* Ba2AuSb [Fm-3m], (110) surface, 5.7 Å film: r²SCAN electron affinity 2.4 eV
* Cd5S3SeTe [Imm2], (010) surface, 6.4 Å film: HISS electron affinity 3.7 eV
* Ge2PtS2Te2, neutral Ge-on-Pt antisite in a sheet, 35-atom cell: HISS electron affinity 5.2 eV
* ScInSe₂(112̄0) [R3̄m], 7.7 Å film: TASK electron affinity 2.9 eV
* chalcopyrite CuBSe2 [I-42d], (110) surface, 7.4 Å film: HISS electron affinity 3.5 eV
* CsRbAuCl(112̄0) [R3m], 12.0 Å film: HSE electron affinity 1.6 eV
* NiSiO₃(001) [C2/c], 7.3 Å film: optB88-vdW (remark: doubtful: the cells may differ in a second way, such as a distortion that only some of them made, so their differences needn't come from the stated change) electron affinity 5.8 eV
* CaSnO3 [Pnma], (100) surface, 11.4 Å film: HISS+SOC electron affinity 3.8 eV
* Mg₃V₂O₈(0001) [R3̄m], 4.6 Å film: r²SCAN electron affinity 3.4 eV
* InAl₃As₂Sb₂(112̄0) [R3m], 4.3 Å film: r²SCAN electron affinity 3.6 eV
* Pb3SnO6 [R-3], (11-20) surface, 8.9 Å film: HSEsol (remark: doubtful: the cells may differ in a second way, such as a distortion that only some of them made, so their differences needn't come from the stated change) electron affinity 4.1 eV
* roterbärite (CuPdBiSe₃), (010) slab, 7.9 Å film: r²SCAN electron affinity 5.0 eV
* Fe2Nb2O7 [C2/m], (010) surface, 12.1 Å film: GGA-PBEsol electron affinity 4.7 eV
* WO₂F₂ [Cc], ultrathin sheet, 2 layers: rSCAN electron affinity 6.8 eV
* ordered CdSe₀.₈Te₀.₂(100) [I4̄], 9.7 Å film: HSE electron affinity 4.3 eV
* BiSO₃F(110) [P2₁/m], 7.6 Å film: DFT-LDA electron affinity 3.3 eV
* BaAg₂SiS₂Te₂(100) [C2], 17.8 Å film: r²SCAN (remark: doubtful: the cells may differ in a second way, such as a distortion that only some of them made, so their differences needn't come from the stated change) electron affinity 3.9 eV
* CsVS₃(100) [P1̄], 10.3 Å film: r²SCAN (remark: doubtful) electron affinity 4.1 eV
* Na3BiO4 [P2/c], (110) surface, 8.5 Å film: r²SCAN (remark: doubtful: the cell's symmetry or starting geometry may have kept it from a lower structure) electron affinity 4.3 eV
* tetragonal MgF₂(110), 9.8 Å film: HISS electron affinity 2.0 eV
* HfZrSnS₆ [R3], ultrathin sheet, 3 layers: r2SCAN+D3(BJ)+SOC electron affinity 5.9 eV
* CdHg₂ZnS₄(112̄0) [P3m1], 10.1 Å film: r²SCAN electron affinity 4.5 eV
* Na₂CdSiSe₄(100) [I4̄], 16.7 Å film: GGA-PBEsol electron affinity 3.8 eV
* GaTaO4 [C2/m], (110) surface, 7.2 Å film: GGA-PBEsol electron affinity 3.4 eV